Computed values

At the ωB97M-V/SMD//B3LYP-D4 with no outer waters level, the aqueous conversion of [Ru(H2PO4)(OH)3(H2O)2] (octahedral, triplet, ligand bound by 1 phosphoryl O, protonated at phosphoryl O ×2) to [Ru(H2PO4)(OH)3(H2O)] (trigonal bipyramidal, singlet, ligand bound by 1 phosphoryl O, protonated at phosphoryl O ×2) (balanced by liquid water; ligand, in any protonation state: phosphate) (remark: not checked against measurements) shows a change in standard Gibbs free energy at 25 °C of -3.3 kJ/mol.
At the ωB97M-V/SMD//B3LYP-D4 with 12 explicit outer waters and a learned potential's vibrations level, the aqueous conversion of [Ca(C2HO4)(H2O)6]⁺ (dodecahedral, singlet, ligand bound by 2 carboxyl O, protonated at carboxyl O) to [Ca(C2HO4)(H2O)7]⁺ (dodecahedral, singlet, ligand bound by 1 carboxyl O, protonated at carboxyl O) (balanced by liquid water; ligand, in any protonation state: oxalate) (remark: not checked against measurements; unsure by about 10 kJ/mol) shows a change in standard Gibbs free energy at 25 °C of 13.0 kJ/mol.
At the ωB97M-V/SMD//B3LYP-D4 with 12 explicit outer waters and a learned potential's vibrations level, the aqueous conversion of [Mn(SO4)(OH)(H2O)4]⁻ (octahedral, sextet, ligand bound by 1 sulfuryl O) to [Mn(SO4)(OH)(H2O)3]⁻ (trigonal bipyramidal, sextet, ligand bound by 1 sulfuryl O) (balanced by liquid water; ligand, in any protonation state: sulfate) (remark: not checked against measurements; unsure by about 10 kJ/mol) shows a change in standard Gibbs free energy at 25 °C of 5.0 kJ/mol.
According to PBE0-D3(BJ)/SMD//B3LYP-D4 with no outer waters, the aqueous conversion of [Ce(C4H4O4)(H2O)8]⁺ (capped square antiprismatic, doublet, ligand bound by 1 carboxyl O) to [Ce(C4H4O4)(H2O)6]⁺ (dodecahedral, doublet, ligand bound by 2 carboxyl O) (balanced by liquid water; ligand, in any protonation state: succinate) (remark: not checked against measurements) has a change in standard Gibbs free energy at 25 °C of -3.8 kJ/mol.